HfO2 (space group Pca21), F on O's site next to Mg on Hf's site, charge 0, spin 1/2, on the O site with 3 Hf at a mean 2.10 Å, about C1 symmetry by DD-PBE0 on HSE06 geometries (remark: this charge is never the stable one; the electron may be partly the host's own) → combined contribution of all fluorine atoms to the net spin magnetisation 0.00 electrons, combined contribution of all hafnium atoms to the net spin magnetisation -0.02 electrons, combined contribution of all magnesium atoms to the net spin magnetisation -0.01 electrons, combined contribution of all oxygen atoms to the net spin magnetisation 1.03 electrons
monoclinic ZrO2 (space group P2_1/c, No. 14), Ga_Zr–F_O, charge -1, spin 1/2, on the O site with 3 Zr at a mean 2.09 Å, about C1 symmetry by PBEsol on HSE06 geometries (remark: this charge is never the stable one) → combined contribution of all fluorine atoms to the net spin magnetisation 0.04 electrons, combined contribution of all gallium atoms to the net spin magnetisation 0.41 electrons, combined contribution of all oxygen atoms to the net spin magnetisation 0.36 electrons, combined contribution of all zirconium atoms to the net spin magnetisation 0.19 electrons
rutile GeO2 (space group P4_2/mnm, No. 136), N_O–F_O, charge +1, spin 1/2, about C2v symmetry by DD-PBE0 on HSE06 geometries → combined contribution of all fluorine atoms to the net spin magnetisation 0.00 electrons, combined contribution of all germanium atoms to the net spin magnetisation -0.02 electrons, combined contribution of all nitrogen atoms to the net spin magnetisation 0.90 electrons, combined contribution of all oxygen atoms to the net spin magnetisation 0.13 electrons
tetragonal HfSiO4 (space group I4_1/amd, No. 141), Si_Hf–F_O, charge +2, spin 1/2, about C1 symmetry by hybrid DFT (HSE06) → combined contribution of all fluorine atoms to the net spin magnetisation 0.00 electrons, combined contribution of all hafnium atoms to the net spin magnetisation -0.01 electrons, combined contribution of all oxygen atoms to the net spin magnetisation 1.03 electrons, combined contribution of all silicon atoms to the net spin magnetisation -0.02 electrons
zircon-type ZrSiO4, V_O–F_O, charge -2, spin 1/2, about Cs symmetry by DD-PBE0 on HSE06 geometries → combined contribution of all fluorine atoms to the net spin magnetisation 0.00 electrons, combined contribution of all oxygen atoms to the net spin magnetisation 0.24 electrons, combined contribution of all silicon atoms to the net spin magnetisation 0.18 electrons, combined contribution of all zirconium atoms to the net spin magnetisation 0.59 electrons